Calculated properties

SnO2 (P42/mnm) with Ti on 6.25% of the Sn sites (1.7×10²¹ cm⁻³), periodic array of neutral dopants, at the undoped r2SCAN lattice, no spin-orbit coupling
functional: LAK on r2SCAN geometries
remark: not checked against measurements
mean energy of the lowest Ti d level in the conduction band (above the valence band edge): 3.07 eV
bottom of the lowest Ti d level in the conduction band (above the valence band edge): 3.01 eV
top of the lowest Ti d level in the conduction band (above the valence band edge): 3.10 eV
filling of the lowest Ti d level in the conduction band: 0.0 %
share on Ti of the lowest Ti d level in the conduction band: 83 %

InGaZnO4:Ti (R3m) at a doping concentration of 7.7×10²⁰ cm⁻³ (6.25% of In replaced), Ga and Zn on separate crystal planes, periodically arranged neutral dopants, cell fixed to the undoped r2SCAN one, spin-orbit interaction omitted
functional: TASK on r2SCAN geometries
remark: not checked against measurements; dopant states pin the Fermi level, so the carrier count is an estimate
mean energy of the lowest Ti d level in the conduction band (above the valence band edge): 3.41 eV
bottom of the lowest Ti d level in the conduction band (above the valence band edge): 3.30 eV
top of the lowest Ti d level in the conduction band (above the valence band edge): 3.44 eV
filling of the lowest Ti d level in the conduction band: 18 %
share on Ti of the lowest Ti d level in the conduction band: 76 %